DFT results

CoFe2Pt (P4/mmm) | DFT (r2SCAN) | shear modulus: 96 GPa | Young's modulus: 250 GPa
N4NaTaW (P-1) | DFT (r2SCAN) | density: 8.07 g/cm³ | energy above competing phases: 38 meV/atom | cohesive energy: 5.97 eV/atom
AlCo2Sc3 (Fd-3m) | DFT (r2SCAN) | formation energy: -0.3 eV/atom
AuBiCs2 (P2_1/m) | DFT (r2SCAN) | density: 6.09 g/cm³ | energy above competing phases: 19 meV/atom | cohesive energy: 2.29 eV/atom